Calculated properties

CsCl-type PdLi (Pm-3m), +1% biaxial strain in the (001) plane | DFT-PBEsol | density 7.254 g/cm³ | mean distance to the nearest neighbour 2.564 Å | shortest distance from Li to its first shell of neighbours 2.564 Å | longest distance from Li to its first shell of neighbours 2.564 Å | strain normal to the (001) plane -1.291 %